First-principles data

[scalar-relativistic MP2] Al + Fe system (two neutral atoms in free space), lowest electronic state found, head-on collision, by centre-of-mass energy (remark: not checked against measurements; less sure, as one determinant describes the pair poorly): minimum approach distance at an energy of 1 eV = 1.848 Å, minimum approach distance at an energy of 3 eV = 1.632 Å, minimum approach distance at an energy of 30 eV = 1.129 Å
[PBEsol ΔSCF on r2SCAN geometries] InGaZnO₄ [P2/m, #10], Pt_{Ga} center, Ga and Zn ordered in rows, charge -1, atom: O with 1 Ga at 1.81 Å, 2 Zn at 1.98 to 2.23 Å and 1 Pt at 2.03 Å, 2.0 Å from the defect (remark: such values missed their lab check): O 1s binding energy shift with respect to the corresponding site in the pristine bulk = -0.52 eV, O 1s binding energy minus its site-averaged value in the defect-free lattice = -0.25 eV
[ωB97M-V//ωB97X-D3(BJ)] the gas-phase dissociation ZnEt(NHMe)⁻ → ZnEt + NHMe⁻ (remark: not checked against measurements; the ion is at best metastable): ΔE of dissociation at 0 K = 2.40 eV
[r2SCAN with spin–orbit coupling] YAu₂ [I4/mmm, #139], r2SCAN structure: resistivity–mean free path product for transport along a, constant-λ approximation = 17.2 ×10⁻¹⁶ Ω m², c-axis ρ₀λ figure of merit in the constant-mean-free-path approximation = 14.6 ×10⁻¹⁶ Ω m², resistivity scaling figure of merit ρλ (constant-λ approximation, from orientation-averaged σ) = 16.3 ×10⁻¹⁶ Ω m²
[transition-state theory on HSE06-D3(BJ)//r2SCAN+rVV10] (001)-(2×1) surface of Ge, clean away from the reaction site, reaction C2H5* → H* + C2H4(g) (β-hydride elimination; the group's β H atom goes to a surface Ge atom that is two bonds from its site) at the two atoms of one dimer (Ge-C2H5 and Ge-H), 2.56 nm² cell (remark: not checked against measurements; the products lie above the transition state): log10 of the rate constant in s⁻¹ at 300 °C = -3.3, log10 of the rate constant in s⁻¹ at 400 °C = -0.8, log10 of the rate constant in s⁻¹ at 500 °C = 1.0
[harmonic transition-state theory on rev-vdW-DF2] the reaction SiCl3OCH(CH2N(CH3)2)(CH3)* → dmap* + SiCl3* on Si-terminated NiSi2(111), dmap: 1-dimethylamino-2-propoxide (remark: this method missed its lab check on barriers; a lower path, on which other bonds change too, may exist; only an estimate, as no saddle converged): decadic logarithm of the forward rate coefficient in s⁻¹ at 200 °C = -2.9, decadic logarithm of the forward rate coefficient in s⁻¹ at 300 °C = -0.3, decadic logarithm of the forward rate coefficient in s⁻¹ at 400 °C = 1.6, log10 of the reverse rate constant in s⁻¹ at 300 °C, per site at unit coverages = -6.8, log10 of the reactive sticking coefficient at 300 °C = -9.8
[r2SCAN on r2SCAN+rVV10 geometries] B in place of Al at the 180° domain wall on (21-30) in wurtzite AlN, an IDB* with a kink every 2½ cells, whose step moves those kinks, charge 0, one defect per 82 Å² of wall (remark: not checked against measurements): binding energy of the defect to the domain wall, positive for attraction = 0.223 eV, defect energy offset between the two domains, magnitude = 0.000 eV
[LDA] HfO₂, tetragonal, S.G. P42/nmc, cation sites 9.38% La and 9.38% P, stress-free, one quasi-random Hf26La3P3O64 cell (remark: the same calculation in r2SCAN+rVV10 missed its lab check; the tetragonal cell is distorted, and is tetragonal only on average): average clamped static dielectric constant = 31.6, lowest principal static dielectric constant at constant strain = 25.0, middle eigenvalue of the static dielectric tensor at fixed strain = 29.2, maximum principal static dielectric constant, strain-clamped = 40.6